formula & symmetry & case & method & remark & D(E) averaged from about 0.4 eV below to about 0.4 eV above EF [states/eV per atom] \\
\hline
AgAl5 & P-3m1 & Ni substituting for Al (site 1 of 3), 1 in 20 & HSE12s & doubtful & 0.274 \\